Crystal & System & Method & Remark & Result \\
\hline
a single Cu adatom on bare α-quartz SiO2(0001), closed by siloxane bridges & - & r²SCAN+rVV10 & - & distance to the nearest O atom (at its lowest site) 2.19 Å; height above the clean surface's outermost atom (at its lowest site) 1.99 Å; Bader charge (at its lowest site) 0.03 e; magnitude of its Hirshfeld spin moment (at its lowest site) 0.85 μB \\
decomposition of adsorbed RuF to Ru and F adatoms on Ru(0001) precovered with 5.9 × 10¹⁴ I atoms/cm² & periodic surface cell of 1.02 square nanometres & harmonic transition-state theory on optB88-vdW//rev-vdW-DF2 & the same calculation in rev-vdW-DF2 missed its lab check on clean surfaces' barriers; the barrier may be too high, as the path starts above the reactants' lowest state & log10 of the forward rate constant in s⁻¹ (200 °C) 7.7; log10 of the forward rate constant in s⁻¹ (300 °C) 8.6; log10 of the forward rate constant in s⁻¹ (400 °C) 9.3; log10 of the backward rate constant in s⁻¹ (300 °C, per site at unit coverages) 8.2 \\